Relaxed structures from a DFT study of these cases:
- atomic S on the Al-terminated γ-TiAl(110) surface; indices of the four-atom cell, 1.5 S atoms/nm²
- subsurface interstitial S under the Al-terminated γ-TiAl(110) surface; indices of the four-atom cell, 1.5 S atoms/nm²
- inward diffusion of S at the Al-terminated γ-TiAl(110) surface; indices of the four-atom cell, 1.5 S atoms/nm²
- outward diffusion of S at the Al-terminated γ-TiAl(110) surface; indices of the four-atom cell, 1.5 S atoms/nm²
- the transition state for diffusion of S into the Al-terminated γ-TiAl(110) surface; indices of the four-atom cell, 1.5 S atoms/nm²

They can include metastable forms, forms that only their symmetry keeps from distorting, and reference structures, such as a clean host or a free molecule. Many lattices were held, and may come from another functional. Learned potentials proposed many of the starting structures, and made any amorphous part.

A slab (30 Al, 1 S and 24 Ti atoms), relaxed in rev-vdW-DF2 with the first 18 atoms held:
55
Lattice="8.5959 0 0 -2.7507 7.9604 0 0 0 24.7" pbc="T T F"
Al 4.298 0 5.5
Al -0.459 1.327 5.5
Al 3.381 2.654 5.5
Al -1.375 3.98 5.5
Al 2.464 5.307 5.5
Al -2.292 6.634 5.5
Ti 1.92 0.663 6.904
Ti 5.759 1.99 6.904
Ti 1.003 3.317 6.904
Ti 4.842 4.644 6.904
Ti 0.086 5.97 6.904
Ti 3.925 7.297 6.904
Al 4.298 0 8.307
Al -0.459 1.327 8.307
Al 3.381 2.654 8.307
Al -1.375 3.98 8.307
Al 2.464 5.307 8.307
Al -2.292 6.634 8.307
Ti 1.92 0.663 9.726
Ti 5.759 1.99 9.727
Ti 1.005 3.317 9.73
Ti 4.843 4.643 9.732
Ti 0.084 5.97 9.73
Ti 3.926 7.297 9.727
Al -0.455 1.328 11.114
Al 3.379 2.655 11.119
Al -1.371 3.982 11.122
Al 2.461 5.304 11.122
Al -2.29 6.631 11.119
Al 1.544 7.958 11.114
Ti 1.92 0.663 12.501
Ti 5.766 1.994 12.493
Ti 1.005 3.316 12.525
Ti 4.843 4.643 12.515
Ti 0.085 5.969 12.524
Ti 3.919 7.291 12.493
Al 4.286 0.003 13.911
Al -0.446 1.321 13.911
Al 3.379 2.652 13.924
Al -1.368 3.988 13.942
Al 2.458 5.297 13.942
Al -2.29 6.633 13.924
Ti 5.813 1.992 15.316
Ti 3.873 7.292 15.316
Ti 1.92 0.662 15.351
Ti 0.994 3.315 15.387
Ti 4.843 4.642 15.37
Ti 0.096 5.969 15.387
Al 4.328 0.052 16.629
Al 8.108 1.272 16.629
Al 3.435 2.633 16.629
Al 6.25 6.652 16.628
Al 7.025 3.909 16.762
Al 2.66 5.376 16.763
S 0.544 4.643 17.49

A slab (30 Al, 1 S and 24 Ti atoms), relaxed in rev-vdW-DF2 with the first 18 atoms held:
55
Lattice="8.5959 0 0 -2.7507 7.9604 0 0 0 24.7" pbc="T T F"
Al 4.298 0 5.5
Al -0.459 1.327 5.5
Al 3.381 2.654 5.5
Al -1.375 3.98 5.5
Al 2.464 5.307 5.5
Al -2.292 6.634 5.5
Ti 1.92 0.663 6.904
Ti 5.759 1.99 6.904
Ti 1.003 3.317 6.904
Ti 4.842 4.644 6.904
Ti 0.086 5.97 6.904
Ti 3.925 7.297 6.904
Al 4.298 0 8.307
Al -0.459 1.327 8.307
Al 3.381 2.654 8.307
Al -1.375 3.98 8.307
Al 2.464 5.307 8.307
Al -2.292 6.634 8.307
Ti 1.926 0.668 9.737
Ti 5.759 1.99 9.744
Ti 0.996 3.312 9.738
Ti 4.848 4.638 9.71
Ti 0.086 5.97 9.725
Ti 3.92 7.303 9.71
Al 4.292 0.008 11.129
Al 8.134 1.333 11.126
Al 3.384 2.648 11.125
Al -1.37 3.973 11.129
Al 2.466 5.306 11.105
Al 6.302 6.635 11.105
Ti 1.898 0.68 12.515
Ti 1.025 3.302 12.515
Ti 4.862 4.57 12.465
Ti 0.087 5.97 12.492
Ti 3.904 7.371 12.465
Ti 5.758 1.99 12.567
Al 2.223 5.226 13.93
Al -2.048 6.716 13.928
Al 4.303 0.017 14.01
Al 8.111 1.333 14.01
Al 3.407 2.648 14.01
Al 7.215 3.963 14.009
S 4.386 5.971 14.234
Ti 1.904 0.681 15.354
Ti 1.019 3.299 15.354
Ti 0.086 5.97 15.353
Ti 5.759 1.989 15.584
Ti 4.892 4.507 15.901
Ti 3.871 7.431 15.901
Al -0.332 1.404 16.803
Al 3.253 2.574 16.805
Al -1.213 4.002 16.798
Al 2.318 5.252 16.823
Al -2.148 6.687 16.821
Al 1.383 7.938 16.801

A slab (30 Al, 1 S and 24 Ti atoms), relaxed in rev-vdW-DF2 with the first 18 atoms held:
55
Lattice="8.5959 0 0 -2.7507 7.9604 0 0 0 24.7" pbc="T T F"
Al 4.298 0 5.5
Al -0.459 1.327 5.5
Al 3.381 2.654 5.5
Al -1.375 3.98 5.5
Al 2.464 5.307 5.5
Al -2.292 6.634 5.5
Ti 1.92 0.663 6.904
Ti 5.759 1.99 6.904
Ti 1.003 3.317 6.904
Ti 4.842 4.644 6.904
Ti 0.086 5.97 6.904
Ti 3.925 7.297 6.904
Al 4.298 0 8.307
Al -0.459 1.327 8.307
Al 3.381 2.654 8.307
Al -1.375 3.98 8.307
Al 2.464 5.307 8.307
Al -2.292 6.634 8.307
Ti 1.923 0.658 9.724
Ti 5.758 1.975 9.716
Ti 1.027 3.319 9.693
Ti 4.836 4.642 9.735
Ti 0.081 5.965 9.78
Ti 3.929 7.293 9.751
Al -0.441 1.324 11.117
Al 3.399 2.633 11.082
Al -1.374 3.978 11.066
Al 2.433 5.356 11.105
Al 1.532 7.941 11.138
Al -2.274 6.63 11.183
Ti 5.725 1.967 12.437
Ti 1.137 3.322 12.39
Ti 4.672 4.664 12.502
Ti 3.92 7.307 12.538
Ti 1.972 0.668 12.555
Ti 0.107 5.934 12.663
S 6.562 3.962 13.669
Al -0.409 1.315 13.845
Al 4.27 0.098 13.993
Al 3.305 2.771 13.984
Al -2.19 6.827 14.032
Al 2.407 5.367 14.067
Ti 0.06 3.839 14.651
Ti 5.731 2.228 15.225
Ti 4.976 4.924 15.338
Ti 3.909 7.471 15.297
Ti 1.908 1.032 15.574
Ti 0.172 6.213 15.769
Al 7.954 1.585 16.626
Al 4.418 0.325 16.729
Al -2.347 6.917 16.742
Al 3.661 3.008 16.788
Al 2.753 5.59 16.838
Al 7.031 4.158 16.93
Al 1.099 3.546 17.117

A slab (30 Al, 1 S and 24 Ti atoms), relaxed in rev-vdW-DF2 with the first 18 atoms held:
55
Lattice="8.5959 0 0 -2.7507 7.9604 0 0 0 24.7" pbc="T T F"
Al 4.298 0 5.5
Al -0.459 1.327 5.5
Al 3.381 2.654 5.5
Al -1.375 3.98 5.5
Al 2.464 5.307 5.5
Al -2.292 6.634 5.5
Ti 1.92 0.663 6.904
Ti 5.759 1.99 6.904
Ti 1.003 3.317 6.904
Ti 4.842 4.644 6.904
Ti 0.086 5.97 6.904
Ti 3.925 7.297 6.904
Al 4.298 0 8.307
Al -0.459 1.327 8.307
Al 3.381 2.654 8.307
Al -1.375 3.98 8.307
Al 2.464 5.307 8.307
Al -2.292 6.634 8.307
Ti 1.92 0.663 9.716
Ti 5.758 1.988 9.715
Ti 1.02 3.319 9.733
Ti 0.068 5.967 9.733
Ti 3.926 7.298 9.713
Ti 4.842 4.643 9.768
Al 8.125 1.328 11.116
Al 3.397 2.667 11.123
Al 7.208 3.979 11.126
Al 2.477 5.306 11.126
Al 6.288 6.619 11.123
Al 1.559 7.959 11.116
Ti 1.919 0.663 12.45
Ti 5.742 2.004 12.492
Ti 1.029 3.313 12.493
Ti 0.061 5.972 12.493
Ti 3.943 7.279 12.491
Ti 4.843 4.642 12.762
Al 4.357 0.028 13.902
Al 8.076 1.292 13.902
Al 3.307 2.593 13.911
Al -1.288 3.996 13.895
Al 2.38 5.287 13.895
Al -2.219 6.687 13.909
S 4.845 4.646 15.12
Ti 1.918 0.656 15.283
Ti 0.889 3.261 15.276
Ti 0.202 6.016 15.276
Ti 5.7 2.275 15.391
Ti 3.984 7.016 15.388
Al 4.345 0.046 16.584
Al 8.088 1.274 16.584
Al 3.148 2.562 16.788
Al -1.135 4.072 16.82
Al 2.232 5.201 16.817
Al -2.063 6.704 16.788
Ti 4.847 4.623 17.365

A slab (30 Al, 1 S and 24 Ti atoms), relaxed in rev-vdW-DF2 with the first 18 atoms held:
55
Lattice="8.5959 0 0 -2.7507 7.9604 0 0 0 24.7" pbc="T T F"
Al 4.298 0 5.5
Al -0.459 1.327 5.5
Al 3.381 2.654 5.5
Al -1.375 3.98 5.5
Al 2.464 5.307 5.5
Al -2.292 6.634 5.5
Ti 1.92 0.663 6.904
Ti 5.759 1.99 6.904
Ti 1.003 3.317 6.904
Ti 4.842 4.644 6.904
Ti 0.086 5.97 6.904
Ti 3.925 7.297 6.904
Al 4.298 0 8.307
Al -0.459 1.327 8.307
Al 3.381 2.654 8.307
Al -1.375 3.98 8.307
Al 2.464 5.307 8.307
Al -2.292 6.634 8.307
Ti 5.803 1.845 9.634
Ti 4.795 4.786 9.635
Ti 1.944 0.652 9.766
Ti 1.005 3.316 9.75
Ti 0.062 5.983 9.765
Ti 3.924 7.296 9.787
Al -0.428 1.315 11.221
Al 3.125 2.571 11.214
Al -1.11 4.065 11.213
Al 2.434 5.317 11.22
Al -2.285 6.658 11.221
Al 1.541 7.935 11.22
S 5.307 3.318 11.256
Ti 3.923 7.294 12.643
Ti 1.951 0.654 12.66
Ti 1.004 3.315 12.689
Ti 0.058 5.98 12.661
Ti 5.806 1.825 12.856
Ti 4.789 4.802 12.857
Al -0.425 1.321 14.124
Al 3.379 2.647 14.142
Al -1.372 3.981 14.141
Al 2.43 5.307 14.126
Al -2.273 6.653 14.13
Al 1.528 7.935 14.133
Ti 1.904 0.652 15.534
Ti 0.103 5.973 15.534
Ti 3.927 7.293 15.533
Ti 5.772 1.986 15.624
Ti 1.003 3.312 15.554
Ti 4.83 4.639 15.625
Al -0.436 1.316 16.876
Al 3.351 2.63 16.887
Al -1.345 3.995 16.885
Al 2.442 5.308 16.878
Al -2.278 6.639 16.868
Al 1.533 7.946 16.871

A slab (30 Al, 1 S and 24 Ti atoms), relaxed in rev-vdW-DF2 with the first 18 atoms held:
55
Lattice="8.5959 0 0 -2.7507 7.9604 0 0 0 24.7" pbc="T T F"
Al 4.298 0 5.5
Al -0.459 1.327 5.5
Al 3.381 2.654 5.5
Al -1.375 3.98 5.5
Al 2.464 5.307 5.5
Al -2.292 6.634 5.5
Ti 1.92 0.663 6.904
Ti 5.759 1.99 6.904
Ti 1.003 3.317 6.904
Ti 4.842 4.644 6.904
Ti 0.086 5.97 6.904
Ti 3.925 7.297 6.904
Al 4.298 0 8.307
Al -0.459 1.327 8.307
Al 3.381 2.654 8.307
Al -1.375 3.98 8.307
Al 2.464 5.307 8.307
Al -2.292 6.634 8.307
Ti 5.634 1.864 9.724
Ti 1.184 3.297 9.727
Ti 1.984 0.657 9.814
Ti 4.828 4.609 9.81
Ti 0.097 5.935 9.807
Ti 3.909 7.259 9.801
Al 7.377 3.522 10.614
Al 8.146 1.291 11.194
Al 4.273 0.121 11.278
Al 3.375 2.768 11.299
Al 2.394 5.406 11.261
Al -2.355 6.828 11.265
S -1.614 4.77 12.318
Ti 5.816 2.336 12.609
Ti 0.789 3.545 12.604
Ti 1.831 0.881 12.691
Ti 3.83 7.507 12.692
Ti 4.657 4.893 12.768
Ti 0.116 6.313 12.789
Al 4.242 0.32 14.118
Al -0.54 1.588 14.147
Al 3.285 2.91 14.1
Al 2.363 5.566 14.159
Al -2.393 6.934 14.189
Al -1.452 4.232 14.535
Ti 1.847 0.967 15.576
Ti 5.638 2.261 15.6
Ti 0.951 3.612 15.614
Ti 4.708 4.944 15.619
Ti 0.014 6.294 15.636
Ti 3.823 7.595 15.605
Al 4.215 0.305 16.904
Al -0.553 1.634 16.898
Al 3.283 2.933 16.897
Al 2.371 5.605 16.926
Al -2.392 6.945 16.915
Al -1.465 4.269 17.079
